At the PBEsol on HSE06 geometries level, C on Si's site next to C on Si's site in 3C-SiC (F-43m) (3C polytype, charge +1, spin 1/2, about Cs symmetry, nucleus: C with 1 C at 1.57 Å and 2 Si at 1.90 Å, with the most spin) shows an A_iso(¹³C) of 71.3 MHz, an axial component b of the carbon-13 hyperfine tensor (A∥ = a + 2b) of 52.9 MHz and an integrated spin magnetization in the atom's Voronoi volume of 0.575 electrons.
At the r²SCAN ΔSCF on r²SCAN+rVV10 geometries level, a C atom (in a molecule with no bond to the surface; bonded to H, 2 C and Ru; one of 8 alike) of intact adsorbed Ru(EtCp)2 on a-HfO₂ functionalized with OH at 6.7 groups/nm² (coverage 0.84 per nm²) (remark: not checked against measurements; one small patch, and a learned potential made the glass) shows a core-level C 1s binding-energy shift (relative to C bonded to H, 2 C and Ru in gaseous Ru(EtCp)2, a mean over 8 such atoms) of -0.67 eV, an initial-state part of the C 1s shift (relative to C bonded to H, 2 C and Ru in gaseous Ru(EtCp)2, a mean over 8 such atoms) of 0.23 eV and a final-state (screening) part of the C 1s shift (relative to C bonded to H, 2 C and Ru in gaseous Ru(EtCp)2, a mean over 8 such atoms) of -0.90 eV.
At the r2SCAN level, an In atom (bonded to 4 O and 1 H; to 4 O without the defect; 1.86 Å from the defect) at an O vacancy holding two H (charge +2; as one H on metal and a hydroxyl; the missing O was bonded to 1 In and 3 Zn; nearest metals Zn at 1.7 Å, In at 1.9 Å, Zn at 2.2 Å, Zn at 2.7 Å and In at 3.3 Å) in a-In-Zn-O (cation ratio In:Zn = 1:2) (remark: not checked against measurements; a learned potential made the glass; without the cell's charged background, about 0.2 eV higher per unit of positive charge; with the core hole its sign may differ) shows an initial-state chemical shift of the In 1s binding energy from its mean in the defect-free film of 0.72 eV and an initial-state indium 1s core-electron binding energy minus that of the same atom without the defect of 0.33 eV.
At the LAK with a full core hole on r²SCAN geometries level, an O atom (neighbours Zn at 1.90 Å (which has 4 O), Zn at 1.92 Å (5 O), In at 2.17 Å (6 O), Zn at 2.50 Å (5 O)) in amorphous In-Ga-Zn-O (In:Ga:Zn = 2:1:3) (defect-free, quenched sample 1, 1 eV broadening, energy scale calibrated to ZnO's measured peak) (remark: not checked against measurements; a learned potential made the glass) shows a peak absorption cross section at the oxygen K edge (1st peak out of 3) of 0.68 Mb, an oxygen K-edge photoabsorption cross section at peak 2 of 3 of 0.78 Mb and an O K-edge NEXAFS cross section at the 3rd of 3 maxima of 0.38 Mb.
According to r²SCAN on HSE06 geometries, Co substituting for Ti (CoTi) in rutile (O₂Ti) (charge +2, spin 3/2, about Cs symmetry, nucleus: O with 3 Ti at 1.87 to 2.14 Å, 2.72 Å from the atom with the most spin) (remark: a lower, rearranged state exists; in a test radical the isotropic part was over 25% off the all-electron value) has a ¹⁷O A_iso of -3.77 MHz and a ¹⁷O anisotropic HFCC A_aniso (A∥ = A_iso + 2A_aniso) of 1.72 MHz.
At the rev-vdW-DF2 level, MoOBr adsorbed on Si-terminated Mo3Si(110) precovered with 11.8 O per nm² (1.35 nm² cell) (remark: this method missed its lab check on clean surfaces; the surface itself rearranges; the layer rearranges into a higher form than its reference, and a lower one may exist; the layer has a lower arrangement that the search missed) shows an energy of adsorption (negative = exothermic) of -4.69 eV and an E_ads − E_ads(clean surface), positive if weaker of 0.58 eV.
At the PBEsol ΔSCF on r²SCAN geometries level, the S-Ni pair (S_Si–Niᵢ) in Si (charge +2, atom: S with 1 Ni at 2.16 Å and 3 Si at 2.31 to 2.55 Å, part of the defect) (remark: such values missed their lab check, which had only other elements; one k-point can split like atoms by about 0.3 eV; less sure, as charge may have moved towards the hole) shows a S 2p XPS chemical shift vs. S on the Si site (q = 0) of 0.92 eV.
According to r2SCAN, an In atom (neighbours O at 2.04, 2.06, 2.06 and 2.11 Å; nearest metal Zn at 2.91 Å; 5.27 Å from the defect) at an O vacancy with one H 4.3 Å away (charge 0; as H on metal; the missing O was bonded to 2 In and 2 Zn; the metals nearest to the vacant site are Zn at 1.9 Å, In at 2.1 Å, Zn at 2.2 Å, Zn at 2.6 Å and Zn at 3.2 Å) in amorphous In-Ga-Zn-O (In:Ga:Zn = 1:1:2) (remark: a learned potential made the glass; it may ionize in a larger cell; this form is never the stable one in HSE06) has a s-orbital spin population in the atom's PAW sphere of 0.003 electrons, a p-orbital spin population in the atom's PAW sphere of 0.000 electrons and an atomic d spin population ρd within the PAW radius of 0.000 electrons.
At the rev-vdW-DF2 level, an ordered monolayer of the amine C6H7N (R-NH2 → RNH2*, R = phenyl) on bare tetragonal SrTiO3(001), TiO2-ended (remark: not checked against measurements; a small difference, which magnifies errors) shows an incremental reaction energy per added molecule (2.20 → 3.30 nm⁻², negative if exothermic) of -1.3 eV.
According to r²SCAN on r²SCAN+rVV10 geometries, a surface O atom (bonded to 2 Al, and to W of the adsorbate; 0.1 Å below the adsorbate-free surface's top heavy atom) beside reacted WF6 (split into F5W (on Al and O) and F (on Al)) on bare a-Al₂O₃ (coverage 0.90 per nm²) (remark: one small patch, and a learned potential made the glass; other products may be lower) has a ground-state partial charge on O from Bader analysis of -1.34 e and a Bader charge on O in the core-hole state, including the charge of the hole of -0.83 e.
At the transition-state theory on r²SCAN+rVV10 level, a single Ta adatom on Ir(100) (remark: this method missed its lab check on barriers) shows a k_hop per path along the easiest direction (T = 25 °C) of 2.7e-15 s⁻¹, a k_hop per path along the easiest direction (T = 100 °C) of 7e-10 s⁻¹, a k_hop per path along the easiest direction (T = 250 °C) of 0.0010 s⁻¹ and a k_hop per path along the easiest direction (T = 400 °C) of 2.7 s⁻¹.
According to r2SCAN, a Zn atom (bonded to 4 O at 1.89 to 2.15 Å) in amorphous In-Ga-Zn oxide (In:Ga:Zn = 1:4:1) (defect-free, quenched sample 5) (remark: such values missed their lab check; a learned potential made the glass) has a QCC C_Q for Zn-67 of -29.7 MHz and an electric-field-gradient (EFG) asymmetry η of 0.55.
At the r²SCAN+rVV10 level, the band of the symmetric Si-C stretch of CH3 bonded to Si (mixed with the symmetric Si-O stretch of O bonded to two Si; motion of the slab's own bonds; one mode per cell) at the reacting site after the step O-H* + SiMe3(NC4H8) → O-SiMe2(NC4H8)* + CH4 on hydroxylated (101) face of α-cristobalite SiO₂ with 4.9 OH nm⁻² present as single silanols (1.6 nm² cell) (remark: the product may have lower forms) shows a d_avg of the bonds involved in the stretching mode of 1.852 Å and an axial component of the bond's Cartesian interatomic force constant of 15.7 eV/Å².
According to r2SCAN, Nb substituting for Ti (NbTi) in orthorhombic TiSi (titanium silicide) (Pnma) (remark: not checked against measurements) has a dissolution energy of Nb with elemental bulk Nb and Ti as reference states of 0.25 eV.
According to LAK on r²SCAN geometries, SiGe (F-43m) with N on 0.926% of the Ge sites (2.2×10²⁰ cm⁻³) (ordered alloy, periodic array of neutral dopants, at the undoped r2SCAN lattice, site symmetry 3m, no spin-orbit coupling) (remark: not checked against measurements) has a change in energy on doping of the lowest minority-spin level arising from the splitting of the conduction band edge of -0.100 eV, a minority-spin CB edge spectral weight in the lowest split component of 27 %, a shift of the second-lowest minority-spin CBM-derived level upon doping of 0.004 eV, a minority-spin spectral weight of the second-lowest CBM sublevel of 47 %, a doping-induced shift of the third-lowest level into which the conduction band edge splits, minority spin of 0.113 eV and a minority-spin spectral weight of the third-lowest level of the split bottom of the conduction band of 23 %.
At the HSE06 on r²SCAN geometries level, an O atom (bonded to 2 In and 2 Ga; 2.93 Å from the defect) at an O vacancy with one H 2.6 Å away (charge -1; as H on metal; the missing O was bonded to 3 In and 1 Zn; the metals nearest to the vacant site are Ga at 1.7 Å, In at 1.7 Å, In at 2.5 Å, In at 2.9 Å and Zn at 3.2 Å) in amorphous In-Ga-Zn oxide (In:Ga:Zn = 4:1:1) (remark: such values missed their lab check; a learned potential made the glass; metals trap two of the electrons, and in HSE06 such forms are almost never as stable as charge +1) shows a ¹⁷O QCC (C_Q) of 3.38 MHz.
According to HSE06 on r²SCAN geometries, an O atom (bonded to 3 In at 2.05 to 2.17 Å) in a-In-Zn-O (cation ratio In:Zn = 2:1) (defect-free, quenched sample 4) (remark: such values missed their lab check; a learned potential made the glass) has a ¹⁷O QCC (C_Q) of 5.40 MHz.
At the r²SCAN+rVV10 level, the reaction S(g) → S(surface) on initially bare Al(100), after adsorbing 9.4 S per nm² (1.27 nm² cell) (remark: this method missed its lab check; a rebuilt layer, which a real surface needn't reach) shows a mean reaction energy between zero coverage and this coverage of -5.05 eV.
At the LDA level, ZnO (wurtzite), Ga content 12.5% of cation sites, compensating cation vacancies 6.25% of cation sites (stress-free, one quasi-random Zn39Ga6O48 cell, uniform polarization reversal through the layered hexagonal structure) (remark: the same calculation in r2SCAN+rVV10 missed its lab check; real films switch at far lower fields) shows an Ec (intrinsic, max. path slope, forward) of 14.1 MV/cm and an Ec (intrinsic, max. path slope, backward) of 12.0 MV/cm.
According to r²SCAN+rVV10, one triplet O2 molecule in amorphous SiO_x (x = 1.75) in a supercell of composition Si₄₀O₇₀ (at one cell's bottleneck, in a ring of 7 Si and 6 O atoms, centred 2.16 Å from the nearest atom of the undisturbed glass, closest contact O to O 2.48 Å, at the transition state) (remark: the glass is a bond-switching model; the search can miss sites where the gas takes an electron or reacts) has a maximum guest harmonic frequency in the frozen-host approximation of 1600 1/cm, a guest harm. vib. freq. (2nd highest, glass fixed) of 270 1/cm, a 3rd highest harmonic eigenfrequency of the guest with the glass immobilised of 230 1/cm, a harmonic vibrational frequency of the guest's 4th highest mode with the glass atoms frozen of 210 1/cm and a harmonic vibrational frequency of the guest's 5th highest mode with the glass atoms frozen of 180 1/cm.
At the r²SCAN + one-dimensional multiphonon theory with HSE06 coupling level, a vacancy of Cd in zinc-blende CdTe (F-43m) (net spin 1 μB at charge -1 and 0 μB at charge -2) (remark: one charge is never the lowest (negative U); from an extrapolated curve; such values missed their lab check badly, and real capture can be far faster) shows a hole-capture cross section of the -2 charge state at room temperature, direct multiphonon process of 2e-16 cm².
At the r²SCAN molecular dynamics level, the recoil ejection of SiHCl from the surface of Si0.5Ge0.5(100)-(2×1), with one H on each dimer atom, then modified (added HCl: 3.3 per nm²) (kick along the outward normal to the group SiHCl as a whole, which has 2 Si-Ge bonds to the surface and whose Si lies 3.49 Å below the highest atom, 1.22 nm² cell at 0 K, one trajectory after a recoil of 5.953 eV) shows a normal component of the SiHCl kinetic energy after 13.74 fs of 4.90 eV, a normal component of the SiHCl kinetic energy after 26.93 fs of 3.18 eV, a normal component of the SiHCl kinetic energy after 46.73 fs of 1.28 eV, a normal component of the SiHCl kinetic energy after 86.33 fs of 0.28 eV, a normal component of the SiHCl kinetic energy after 144.73 fs of 0.26 eV and a normal component of the SiHCl kinetic energy after 197.07 fs of 0.34 eV.
At the ωB97M-V//ωB97X-D3(BJ) level, the gas-phase abstraction Ir(acac)(CO)2 + O → Ir(CH3C(O)CHC(CH2)O)(CO)2 + OH (acac: acetylacetonate) (remark: this method missed its lab check on transition metals' reaction enthalpies) shows a ΔH_rxn at 298 K of -34.8 kJ/mol, a Gibbs free energy of reaction at 100 °C and 1 bar of -44.3 kJ/mol, a Gibbs free energy of reaction at 200 °C and 1 bar of -47.3 kJ/mol, a Gibbs free energy of reaction at 300 °C and 1 bar of -50.5 kJ/mol and a Gibbs free energy of reaction at 400 °C and 1 bar of -53.8 kJ/mol.
At the HSE06 on r²SCAN geometries level, an O atom (bonded to 3 Ga at 1.87 to 1.92 Å) (the lower in coupling of 2 such) in a-Ga-Zn-O (cation ratio Ga:Zn = 2:1) (defect-free, quenched sample 7) (remark: such values missed their lab check; a learned potential made the glass) shows a ¹⁷O QCC (C_Q) of 5.71 MHz.